Calculated properties

Q: What does GGA-PBEsol give for Ge(Sc) in cubic Al₃Sc (space group Pm3̄m) (remark: not checked against measurements)?
A: The formation energy relative to that of Ge's most stable site (extreme Al-rich limit, where a native defect costs no energy) is 0.29 eV, the formation energy relative to that of Ge's most stable site (extreme Sc-rich limit, where a native defect costs no energy) is 3.67 eV and the formation energy relative to that of Ge's most stable site (chemical potentials midway between their two extremes) is 1.98 eV.

Q: What does RPBE give for Ge(Ni) in cubic AlNi (space group Pm3̄m) (remark: not checked against measurements)?
A: The formation energy relative to that of Ge's most stable site (extreme Ni-rich limit, where a native defect costs no energy) is 2.20 eV, the formation energy relative to that of Ge's most stable site (extreme Al-rich limit, where a native defect costs no energy) is 0.39 eV and the formation energy relative to that of Ge's most stable site (chemical potentials midway between their two extremes) is 1.30 eV.